Computed values

am-In2O3, In atom (bonded to 5 O at 2.06 to 2.33 Å), no defects, quench #1 / HSE06 on r2SCAN geometries (remark: such values missed their lab check, which had only other elements; a learned potential made the glass) / ¹¹⁵In nuclear quadrupole coupling constant (C_Q) 106 MHz
hydroxylated (-111)-oriented monoclinic HfO2 surface with 2.3 × 10¹⁴ terminal and 2.3 × 10¹⁴ bridging OH per cm², band of the bend of CH bonded to two C (mixed with the C-C stretch of CH bonded to two C; the 5th highest in wavenumber of 9 such; one mode per cell) at the reacting site after the step OH* + aniline → NHPh* + H2O, computational cell 1.3 nm² in area / r2SCAN+rVV10 (remark: not checked against measurements; the product may have lower forms) / IR intensity per cell with the field normal to the surface 0.0 km/mol
Cl substituting for one Si atom in the top layer of the Ni/Si-terminated NiSi(010) surface, chlorine atom shifts off its nominal site on relaxing, crystal axes b < a < c / RPBE on rescaled rev-vdW-DF2 geometries (remark: the same calculation in rev-vdW-DF2 missed its lab check on pure metals) / E_f(Cl_Si) vs. HCl(g) − 0.5 H2(g) and solid Si -0.33 eV / energy of segregation from the corresponding site 5.0 Å deep to this site (negative if favorable) -3.90 eV
the Σ83 (119)[1-10] symmetric tilt grain boundary in fluorite CoSi2 / PBEsol (remark: not checked against measurements; may include another fault beside the boundary; a lower structure may exist) / σ_GB (grain boundary energy) 1.077 J m⁻²
INT2 on the aqueous-phase pathway for Si–N bond breaking by H3PO4 in the Si(NH2)F2-N(SiH3)2 cluster model of silicon nitride, 3 further explicit waters, etchant at 1 mol/L, associative path; at this point: adduct / ωB97M-V/SMD//B3LYP-D4 / WBI(Si–N_leaving) 0.79 / IAO atomic charge at the Si centre 1.90 e / IAO charge on the leaving N -1.31 e / Wiberg index of the Si–O bond just formed 0.65
B interstitial at the (112)[1-10] symmetric tilt GB in C11b WSi2, solute concentration at the boundary of 1 atom/0.82 nm² / PBEsol (remark: not checked against measurements) / change in Griffith work of interfacial separation per solute atom (Rice-Wang, negative if embrittling), solute at the energetically preferred site on either fracture surface -0.49 eV
α-cristobalite SiO2(101) slab with 4.9 single Si–OH groups per square nanometer of surface, reaction O-SiHMe2* + H → O-SiHMe(CH2)* + H2 (hydrogen abstraction by a radical; following O-H* + SiH2Me2 → O-SiHMe2* + H2; the grafted Si is bonded to one O of the surface), simulation box cross-sectional area: 1.63 nm2 / r2SCAN+rVV10 / ZPE contribution to E_a (from the adsorbed state) -0.08 eV / ZPE contribution to the barrier height measured from the separated reactants -0.06 eV / ΔE_ZPE of reaction, separated products minus separated reactants -0.08 eV
CH on Cu(111) / rev-vdW-DF2 / shortest adsorbate-to-substrate C–Cu bond distance 1.90 angstrom / r(C–H) within the adsorbate 1.10 angstrom
gaseous Ga(iPr)3, name: triisopropylgallium / B2GP-PLYP-D3(BJ)//ωB97X-D3(BJ) / vertical IE 8.23 eV
gas-phase reaction Ti(NMe2)3(OSiMe3) → Ti(NMe2)3 + OSiMe3 / a collision-limit estimate on CCSD(T)//PBE0-D3(BJ) (remark: not checked against measurements) / upper bound on log10(k∞/s⁻¹) at 200 °C -40.4 / upper bound on log10(k∞/s⁻¹) at 300 °C -29.9 / upper bound on log10(k∞/s⁻¹) at 400 °C -22.6
the gas-phase dissociation Ca(OH)2 → Ca(OH) + OH / B2GP-PLYP-D3(BJ)//ωB97X-D3(BJ) (remark: not checked against measurements) / bond strength (BDE, 0 K) 4.58 eV
decomposition of adsorbed CH2C(O)CHCO to adsorbed CH2C(CH)O and adsorbed CO on the Ni(111) surface / harmonic transition-state theory on r2SCAN+rVV10//rev-vdW-DF2 (remark: the same calculation in rev-vdW-DF2 missed its lab check on barriers) / base-10 logarithm of the forward reaction rate constant in s⁻¹ at 200 °C 4.9 / base-10 logarithm of the forward reaction rate constant in s⁻¹ at 300 °C 6.4 / base-10 logarithm of the forward reaction rate constant in s⁻¹ at 400 °C 7.5 / log10 of the reverse rate constant in s⁻¹ at 300 °C, per site at unit coverages 4.0